First-principles data

Formula	Case	Functional	Remark	Result
SiO₂(101) (α-cristobalite, single SiOH: 4.9 nm⁻²)	V atom (in Cl3V; bonded to 3 Cl, and to 2 O of the surface) of the adsorbed product of the step O-H* + VCl4 → O-VCl3* + HCl, coverage 0.61 per nm²	r2SCAN ΔSCF on r2SCAN+rVV10 geometries	not checked against measurements; the product may have lower forms; less sure, as electrons probably drifted into a level that the hole pulls down; about the mean of a spin-split line; less sure for a transition metal in a compound	V 2p3/2 CLS (ref. V bonded to O and 3 Cl in VOCl₃ gas) -1.81 eV; vanadium 2p3/2 shift, final-state (screening) part, relative to V bonded to O and 3 Cl in gaseous VOCl₃ -1.01 eV
AlN	complex formed by magnesium at the aluminum position and oxygen at the nitrogen position (MgAl–ON), charge +1, spin 1/2, about Cs symmetry, nucleus: Mg with 3 N at 1.98 to 2.21 Å and 1 O at 2.02 Å, part of the defect, 2.21 Å from the atom with the most spin	DD-PBE0 on HSE06 geometries	-	∫(ρ↑ − ρ↓) dV over the atom's Voronoi cell 0.025 electrons